DFT results

Formula  Space group  Functional  λ at the reflectance dip [nm]  Reflectance R(λ_dip) [%]
Pr12Re5C15  P-62m  DFT (r2SCAN)  600  41